At the HSE level, V_Ga near the interface of pseudomorphic Al0.25Ga0.75N on GaN(0001) (4.2 Å into the Al0.25Ga0.75N from interface 1, the Ga face, (0001), of GaN against Al0.25Ga0.75N, at a site bonded to 4 N, Fermi level at the VBM of GaN, against α-Ga) (remark: one site in one model; a broken-symmetry spin state; a hybrid's energy for a metal is a doubtful reference; not checked against measurements) shows a formation energy, charge state +1 of 7.15 eV.